Ag₂AuSn (Cmcm, No. 63) by AM05 (remark: doubtful: it includes the strain energy of another functional's geometry) -> mixing energy relative to Au₃Sn and Ag₃Sn in the Cmcm structure -21.12 meV per atom